We ran DFT (r2SCAN) on Pb2SeTe (space group Pmm2) (ε_[010] = +0.8%, uniaxial) and found that its E_strained − E_unstrained is 0.690 meV atom⁻¹ and its axial stress under uniaxial loading (tensile positive) is 0.830 GPa.